crystal  system  theory  remark  result
amorphous In-Ga-O with In:Ga = 1:1  In atom (neighbours O at 2.09, 2.14, 2.18, 2.19, 2.28 and 2.35 Å; nearest metal Ga at 3.02 Å; 5.27 Å from the defect) at an O vacancy (charge +1; the missing O was bonded to 3 In; nearest metals In at 2.0 Å, In at 2.1 Å, In at 2.5 Å, Ga at 3.4 Å and In at 3.4 Å)  HSE06 on r2SCAN geometries  not checked against measurements; a learned potential made the glass; this method's Ga and In couplings were 30 to 70% too small in two measured radicals; the isotropic part lacks core polarization; this form is never the stable one in HSE06  ¹¹⁵In hyperfine tensor average (Axx + Ayy + Azz)/3 32.1 MHz; ¹¹⁵In hyperfine interaction along the principal axis of weakest coupling 31.2 MHz; principal ¹¹⁵In hyperfine coupling constant of intermediate magnitude 31.5 MHz; principal hyperfine parameter Aii of ¹¹⁵In (largest in magnitude) 33.5 MHz
H12Si108 model of a-Si:H with 10% H  reaction Si-Si + H2O → Si-OH + H-Si of one molecule with one Si-Si bond, cleaving one typical 2.35 Å bond, attacked Si 4-fold and leaving Si 4-fold coordinated by Si, angles to the bond at the leaving atom 98°, 100° and 102°  PBE0-D3(BJ) on r2SCAN+rVV10 geometries  a learned potential made the glass; the highest of 3 saddles  calculated zone-centre energy gap of the cell at the reaction's saddle point 1.94 eV
Si-O bond breaking by HF (aqueous, SiO_xN_y cluster model Si(NH2)(OH)2-OSiH3)  3 additional explicit water molecules, 1 M etchant, associative mechanism  r2SCAN-D4/SMD//B3LYP-D4  this method missed its lab check; probably overstates the barrier, as another protonated group would leave first  Gibbs free energy of activation ΔG‡ at 25 °C for the greatest climb from the reactants or any previously reached minimum 63.4 kJ mol⁻¹; log10 of the pseudo-first-order Eyring rate constant per bond in s⁻¹ at 25 °C and 1 mol/L etchant 1.7
reaction Ti(N(CH3)2)(Cp)* → Ti(Cp)* + N(CH3)2* on Si-terminated C54-TiSi2(111)  -  harmonic transition-state theory on RPBE//rev-vdW-DF2  -  log10(k1/s⁻¹), forward step, T = 200 °C 10.5; log10(k1/s⁻¹), forward step, T = 300 °C 11.0; log10(k1/s⁻¹), forward step, T = 400 °C 11.3; log10 of the reverse rate constant in s⁻¹ at 300 °C, per site at unit coverages 4.7
fluorinated bixbyite In2O3(111) with 3.4 F/nm²  ligand transfer F* + SOCl2 → Cl* + SOFCl, which hands Cl to a top In atom (originally bonded to 3 O and 3 F), 1.78 nm² slab cell  r2SCAN+rVV10  -  r(Cl-In) at the TS, bond formed 2.50 Å; r(S-F) at the TS, bond formed 1.94 Å; r(S-Cl) at the TS, bond broken 2.81 Å; lower bound on the magnitude of the transition-state imaginary frequency 54 cm^-1
SiH3N(CH3)2 adsorbed on Si-terminated ZrSi2(021) (axes c < a < b)  -  rev-vdW-DF2  this method missed its lab check  surface binding energy of the adsorbate, Eb (negative if bound) -1.17 eV; E_form using CH4, NH3, SiH4 and H2 gases as references 0.45 eV
bare Ir(111)  tricarbonyl(trimethylenemethane)ruthenium adsorbed, 1.02 nm² cell  r2SCAN+rVV10  the adsorbed molecule has a nearly broken bond  adsorption energy of the intact molecule, negative when bound -3.61 eV
gas-phase reaction W(NtBu)2(OiPr)2 → W(NtBu)2H(OiPr) + Me2CO  -  PBE0-D3(BJ)  not checked against measurements  enthalpy of reaction at 298 K 149.8 kJ mol⁻¹; reaction entropy at a temperature of 298 K and a pressure of 1 bar 197 J/(mol K)